Computed values

At the LDA on r²SCAN geometries level, the (111) intrinsic stacking fault in GaP (space group F-43m) (2% in-plane biaxial compression) (remark: not checked against measurements) shows a fault energy per unit area of 22.9 mJ/m². At the LDA on r²SCAN geometries level, the CTB on (10-12) in Ru (space group P63/mmc) (remark: not checked against measurements) shows a fault energy per unit area of 1066 mJ/m². According to PBEsol on r²SCAN geometries, the CTB on (111) in SiC (space group F-43m) (rotation twin, in-plane biaxial strain of −2%) (remark: not checked against measurements) has a fault energy per unit area of -25.6 mJ/m². According to r²SCAN, the IDB* inversion domain boundary on (10-10) in ZnO (space group P63mc) (at an electron carrier density ne of 2×10^20 cm^-3) (remark: not checked against measurements) has a fault energy per unit area of 169 mJ/m². At the PBEsol on r²SCAN geometries level, the CTB on (111) in Al (space group Fm-3m) (remark: not checked against measurements) shows a fault energy per unit area of 54.5 mJ/m². According to PBEsol on r²SCAN geometries, the IDB* inversion domain boundary on (10-10) in GaAs (space group P63mc) (remark: not checked against measurements) has a fault energy per unit area of 198 mJ/m². At the HSE06 on r²SCAN geometries level, the growth-type intrinsic stacking fault (I1) on (0001) in CdS (space group P63mc) (remark: not checked against measurements) shows a fault energy per unit area of 5.9 mJ/m². According to PBEsol on r²SCAN geometries, the antiphase boundary on (110) in BAs (space group F-43m) (after sliding sideways from the ideal structure, under 3% compressive strain along the plane's normal, counting the work against that constant stress) (remark: not checked against measurements) has a fault energy per unit area of 285 mJ/m². At the PBEsol on r²SCAN geometries level, the intrinsic SF on (111) in a disordered face-centred cubic Ag0.833Mg0.167 alloy (segregation not included) (remark: the same calculation in r2SCAN missed its lab check) shows a SFE of 5.3 mJ/m². At the r²SCAN with an RPA correction level, the (111) intrinsic stacking fault in ZnSe (space group F-43m) (remark: the same calculation in r2SCAN missed its lab check) shows a fault energy per unit area of 13.3 mJ/m². At the r²SCAN level, the intrinsic SF on (111) in a disordered face-centred cubic Ag0.5Au0.5 alloy (segregation not included) (remark: this method missed its lab check) shows a SFE of 26.7 mJ/m². At the RPBE on r²SCAN geometries level, the complex stacking fault (CSF) on (111) in Ni3Ga (space group Pm-3m) (displacement vector 1/6[11-2], after lateral displacement from the ideal structure) (remark: the same calculation in r2SCAN missed its lab check) shows a fault energy per unit area of 126 mJ/m². According to r²SCAN, the extrinsic stacking fault (ESF) on (0001) in AlN (space group P63mc) (remark: not checked against measurements) has a fault energy per unit area of 318 mJ/m² and an unrelaxed fault energy of 339 mJ/m². According to HSE06 on r²SCAN geometries, the antiphase boundary on (110) in AlAs (space group F-43m) (after sliding sideways from the ideal structure, with 10×10²⁰ free electrons per cm³) (remark: not checked against measurements; the cell has little or no gap) has a fault energy per unit area of 904 mJ/m². At the HSE06 on r²SCAN geometries level, the (111) intrinsic stacking fault in ZnS (space group F-43m) (at an electron carrier density ne of 2×10^20 cm^-3) (remark: not checked against measurements) shows a fault energy per unit area of 7.5 mJ/m². At the r²SCAN level, the (111) intrinsic stacking fault in GaSb (space group F-43m) (2% biaxial tensile strain in the plane) (remark: not checked against measurements) shows a fault energy per unit area of 61.1 mJ/m². According to PBEsol on r²SCAN geometries, the IDB* inversion domain boundary on (10-10) in BN (space group P63mc) (remark: not checked against measurements) has a fault energy per unit area of 825 mJ/m². According to RPBE on r²SCAN geometries, the I2 stacking fault on (0001) in Mg (space group P63/mmc) (remark: not checked against measurements) has a fault energy per unit area of 33.2 mJ/m². At the r²SCAN level, the stacking fault with (0001) as the fault plane in NbSi2 (space group P6222) (displacement vector 1/6[2-1-10]) (remark: this method missed its lab check) shows a fault energy per unit area of 424 mJ/m². According to r²SCAN, the cation-centered coherent twin boundary (CTB) on (111) in TiC (space group Fm-3m) (remark: not checked against measurements) has a fault energy per unit area of 998 mJ/m². At the RPBE on r²SCAN geometries level, the intrinsic stacking fault on (111) in a random fcc Ag0.917Sn0.083 alloy (without segregation) (remark: the same calculation in r2SCAN missed its lab check) shows a SFE of 1.4 mJ/m². At the r²SCAN level, the intrinsic stacking fault on (111) in CdTe (space group F-43m) shows a fault energy per unit area of 9.3 mJ/m² and an unrelaxed fault energy of 9.4 mJ/m². At the PBEsol on r²SCAN geometries level, the inversion domain boundary of the type IDB* on (10-10) in GaN (space group P63mc) (under 2% compressive biaxial strain in the plane) (remark: not checked against measurements) shows a fault energy per unit area of 397 mJ/m². At the r²SCAN level, the complex stacking fault on (111) in Ir3Ta (space group Pm-3m) (with a shift of 1/6[11-2]) (remark: this method missed its lab check) shows a fault energy per unit area of 908 mJ/m².